{"formula": "Mg2SnSiO6", "sg": "R3", "xc": "DFT-PBE", "formation energy per atom [eV per atom]": -2.24}
{"formula": "Fe2RhCo", "sg": "Cmmm", "xc": "DFT-PBE", "density of states N(E) averaged over approximately E_F ± 0.2 eV [states/eV per atom]": 0.841, "spin polarization near the Fermi level [%]": -67.23, "largest local magnetic moment (spin contribution) [μ_B]": 3.007}
{"formula": "Na2Ba2H3F3", "sg": "P-4m2", "case": "at 6 GPa", "xc": "DFT-PBEsol", "m_e* [mₑ]": 0.95}
{"formula": "MoS2", "case": "sheet, +0.75% uniaxial strain along a shortest lattice vector", "xc": "non-SCC DFTB+LJ (tight binding)", "E_strain [meV atom⁻¹]": 0.749, "2D uniaxial stress σ (positive in tension) [N/m]": 1.022}
{"formula": "Cu2SeTe", "sg": "P-6m2", "xc": "DFT (r2SCAN)", "calculated band gap [eV]": 0.00}
{"formula": "TiSiO4", "sg": "F-43m", "case": "on the lattice of SnSiO4", "xc": "DFT-PBEsol", "calculated band gap [eV]": 3.67}
{"formula": "Fe2PtPd", "sg": "P4/mmm", "xc": "EAM (force field)", "bulk modulus B [GPa]": 194}
{"formula": "W3MoSi8", "sg": "C2/m", "xc": "DFT-PBEsol", "minimum first-shell distance around W [Å]": 2.607, "longest W–neighbour distance in the first coordination sphere [Å]": 2.619}
{"formula": "NaAlSi", "sg": "P4/nmm", "xc": "DFT (LDA)", "remark": "without LO-TO splitting", "highest phonon wavenumber at q = 0 (without LO–TO splitting) [cm-1]": 407}
{"formula": "CrMoN2", "sg": "P3m1", "case": "+0.75% shear strain between [11-20] and [0001]", "xc": "SevenNet-0 (machine-learned potential)", "E_strain [meV atom⁻¹]": 0.064, "τ [GPa]": 0.276}
{"formula": "PbGeCO", "sg": "P3m1", "xc": "HSEsol", "calculated band gap [eV]": 0.00}
{"formula": "W3S5Se", "case": "two-dimensional (2D) nanosheet, +2.25% uniaxial strain along a shortest lattice vector", "xc": "GFN1-xTB (tight binding)", "calculated band gap [eV]": 1.99}